- Bi2Mo3Te3 (P21/m): r²SCAN+rVV10 formation enthalpy -0.14 eV per atom
- HgGe2O5 (C2/c, #15): r²SCAN formation enthalpy -1.43 eV per atom
- Mg2Al3O6 (I-43m, #217): HSE06 formation enthalpy -2.85 eV per atom
- VO (P-6m2, #187): r²SCAN+U formation enthalpy -1.76 eV per atom [experiment: VO (face-centred cubic, Fm-3m): formation enthalpy -431.8 kJ/mol (298 K)]
- BaCa(O2)2 (P-1, #2): r²SCAN formation enthalpy -2.05 eV per atom
- Cu11Zn3GeS15 (Cm, #8): r²SCAN formation enthalpy -0.44 eV per atom
- Y6FeSb2 (P-62m, #189): r²SCAN formation enthalpy -0.64 eV per atom
- Na7LuSeS (R-3m, #166): r²SCAN formation enthalpy -0.79 eV per atom
- Zn2BiSb3 (P41, #76): r²SCAN+rVV10 formation enthalpy 0.00 eV per atom
- Cs4BeSb2 (R-3m): r²SCAN+rVV10 formation enthalpy -0.52 eV per atom
- Ba5SrTe2O12 (P-1, #2): r²SCAN+rVV10 formation enthalpy -2.59 eV per atom
- Na3Li2Cu3Ti4O12 (C2/m, #12): r²SCAN+U formation enthalpy -2.46 eV per atom